At the DFT-r2SCAN level, MgGa2 (I4/mmm) shows a lattice parameter along the a axis of 3.064 angstrom, a c-axis length of 11.74 angstrom, a crystal density of 4.931 g/cm^3, a mean NN distance of 2.875 angstrom and a minimum distance between any two atoms of 2.828 angstrom.

At the r²SCAN+D3(BJ) level, As at the Te position (next to 2 Mo and 1 W) in triclinic WMo<sub>3</sub>Se<sub>5</sub>Te<sub>3</sub> (P1) (on 1 of 6 sublattice sites) shows a lattice parameter along the a axis of 3.376 angstrom, a b lattice parameter of 5.834 angstrom, a c-axis length of 13.82 angstrom, a mean dopant–neighbour distance over the 3 closest atoms of 2.543 angstrom and a relative change in volume per atom of -1.364 %.